Computed values

According to PBEsol, interstitial hydrogen in an m-HfO2(010) stack contacted on both sides by TiN(001) electrodes, with an O excess of 7.5 nm⁻² (within the electrode, d = 3.9 Å from interface 2, 9.4×10¹³ cm^-2) (remark: one site in one model; only metastable here) has a Bader charge of the H atom of 0.23 e.